DFT results

Calculations on strontium replacing magnesium (Sr_Mg) (4-fold site) in trigonal Nb6Mg3O11 in P-3m1, #164 (site fraction 1/6) with DD-r2SCANH yield a theoretical widest gap near the Fermi level of 1.451 eV and a theoretical gap between filled and empty levels of 1.451 eV. With r2SCAN, we obtain for iridium replacing zirconium (Ir_Zr) in tetragonal ZrO2 (site fraction 1/16) (remark: doubtful) a theoretical widest gap near the Fermi level of 1.518 eV. Experiment gives undoped ZrO2 (tetragonal, P42/nmc) a band gap of 5.8 eV. With r2SCAN, we obtain for a (10-10) film of ScAuSn (about 8 Å thick (on the ordered crystal's own axes), with Ag for the outermost Au) a density of states within about 0.2 eV of the Fermi level of 0.591 states/eV per atom. With r2SCAN, we obtain for Au substituting for Mg in Ba2MgAg7 in P-4m2 (1 in 4) a lattice constant a of 4.658 Å, a lattice constant c of 11.57 Å, a mean distance from the doped site to its 8 nearest neighbours of 3.065 Å and a change in volume per atom of -0.218 %. With LDA, we obtain for TaMoWReSe8 in Pmm2 (remark: doubtful: it includes the strain energy of another functional's geometry) an energy of mixing from TaMo2ReSe8 and TaW2ReSe8 in the Pmm2 structure of 0.984 meV/atom. Calculations on rhombohedral Gd4Rb3CsSe8 in R-3m, #166 with PBEsol yield a density of 5.577 g/cm³, a mean distance to the nearest neighbour of 3.022 Å, a lattice constant a of 8.443 Å, a lattice constant c of 23.87 Å, a mean distance from Rb to its 6 nearest neighbours of 3.436 Å and a mean distance from Cs to its 6 nearest neighbours of 3.451 Å. With LDA, we obtain for the (10-10) surface of Pb2Sn2S3Se in R-3m (6.0 Å film) (remark: doubtful: it includes the strain energy of another functional's geometry) a surface energy of 0.51 J/m2. With optB88-vdW, we obtain for Au substituting for Hg (next to 1 Se and 3 Te) in Cd4Hg2Se3Te3 in P3m1 (1 in 6) (remark: doubtful: it includes the strain energy of another functional's geometry) a substitution energy of 1.27 eV. With PBEsol, we obtain for the (11-20) face of trigonal Sn6CuAu2Ni3 in P-31m, #162 (10.6 Å thick film) a surface energy of 1.05 J/m2. With r2SCAN+rVV10, we obtain for 6H-FeBaO3 a density of states within about 0.4 eV of the Fermi level of 0.228 states/eV per atom, a spin polarisation near the Fermi level of -92.13 % and a largest spin moment on one atom of 3.751 μB. With HSE06, we obtain for Cd substituting for Ti in Ti2Pd3 in C2/m (1 in 12) (remark: doubtful) a density of states within about 0.4 eV of the Fermi level of 0.474 states/eV per atom. Calculations on monoclinic Pb3STeSe in C2/m, #12 with PBEsol yield a shear modulus (Hill average) of 28.24 GPa, a Young's modulus (Hill average) of 71.61 GPa, a highest zone-centre vibration of the computed cell of 187.3 cm⁻¹, an energy of mixing from Pb3STe2 and Pb3SSe2 in the P-3m1 structure of 13.10 meV/atom, a Poisson's ratio (Hill average) of 0.268 and a longitudinal speed of sound in a polycrystal of 3.296 km/s. With PBEsol, we obtain for gold replacing magnesium (Au_Mg) in tetragonal WZn2MgN4 in I-42m, #121 (site fraction 1/5) a net spin moment of the cell of 1 μB and a largest spin moment on one atom of 0.282 μB. With PBEsol, we obtain for monoclinic TaGaO4 in C2/m, #12 a volume of 12.5 Å³/atom. Calculations on Ge substituting for Sn in TaSn2 in P3212 (1 in 18) with r2SCAN yield a lattice constant a of 5.352 Å, a lattice constant c of 7.376 Å, a mean distance from the doped site to its 10 nearest neighbours of 2.955 Å and a change in volume per atom of -1.110 %. With r2SCAN, we obtain for the (110) face of tetragonal ZnRu2Y3 in P4/mmm, #123 (7.2 Å thick film) a density of states within about 0.2 eV of the Fermi level of 0.932 states/eV per atom.